LAK on r2SCAN geometries gives an In atom (bonded to 5 O at 2.01 to 2.17 Å) in a-InGaZnO<sub>4</sub> cooled at a rate of 270 × 10¹² K/s (defect-free, melt-quenched sample 2) (remark: such values missed their lab check, which had only other elements; a learned potential made the glass; the sign means little, as η is near 1) a C_Q (e²qQ/h) of ¹¹⁵In of -181 MHz.